Simulation summary

- SrAg2GeSi (I4mm), (100) surface, 6.6 Å film: HSE06 hybrid DFT average DOS within approximately ±0.2 eV of the Fermi level 0.268 states/eV per atom
- Zn2Al7 (P-31m, no. 162): HISS average DOS within approximately ±0.2 eV of the Fermi level 0.288 states/eV per atom
- Rh2Pt3 (I4/mmm): vdW-DF2 average DOS within approximately ±0.2 eV of the Fermi level 1.819 states/eV per atom
- LaIrNi2 (R3m, no. 160): DFT-LDA average DOS within approximately ±0.2 eV of the Fermi level 0.729 states/eV per atom, mean Fermi velocity ⟨v_F⟩ 2.958 10⁵ m/s
- SrPdIn4 (P21/m), (100) surface, 13.2 Å film: r2SCAN meta-GGA average DOS within approximately ±0.2 eV of the Fermi level 0.403 states/eV per atom
- K2BF6 (Cm, no. 8): TM average DOS within approximately ±0.2 eV of the Fermi level 0.466 states/eV per atom
- CrIr (Pmma, no. 51), (100) surface, 8.3-Å-thick slab: GGA-PBEsol average DOS within approximately ±0.2 eV of the Fermi level 0.978 states/eV per atom
- TaRu3, (0001) film, about 9 Å thick: BLYP average DOS within approximately ±0.2 eV of the Fermi level 0.897 states/eV per atom
- Sc4TiSb5 (I4/mmm, no. 139), (001) surface, 14.4-Å-thick slab: r2SCAN meta-GGA average DOS within approximately ±0.2 eV of the Fermi level 0.321 states/eV per atom
- CuO (I4/m, no. 87), (100) surface, 6.8-Å-thick slab: GGA-PBEsol average DOS within approximately ±0.2 eV of the Fermi level 0.612 states/eV per atom
- L12 CrPt3, (311) surface, 3.5-Å-thick slab: HSE06 hybrid DFT average DOS within approximately ±0.2 eV of the Fermi level 0.425 states/eV per atom, spin polarization near the Fermi level 35.25 %
- Fe5AlSi4 (P4/mmm, no. 123), (101) surface, 10.8-Å-thick slab: BEEF-vdW average DOS within approximately ±0.2 eV of the Fermi level 0.444 states/eV per atom, spin polarization near the Fermi level -4.33 %, largest atomic spin magnetic moment 2.235 μB